First-principles data

formula  space group  system  theory  remark  result
GaInCuAgSe₄  I4̄  Tl_{In} center, 1 in 4  PBE0  -  computed largest energy gap near the Fermi level 1.326 eV; computed occupied-unoccupied gap 1.326 eV
ZnCaSrPAs  Cmc2₁  Zn_{P}⁰ center, 30-atom cell  DFT (PBEsol)  -  computed largest energy gap near the Fermi level 0.328 eV; computed occupied-unoccupied gap 0.000 eV
ordered In₀.₇₅Ga₀.₂₅S  Pm  V_{In}⁰ center (site 1 of 3), 32-atom cell  HSE12s  doubtful  computed largest energy gap near the Fermi level 0.980 eV
2H-copper(I) aluminate  P6₃/mmc  Pb_{Cu} center, 1 in 8  r2SCAN meta-GGA  -  computed largest energy gap near the Fermi level 0.788 eV; computed occupied-unoccupied gap 0.000 eV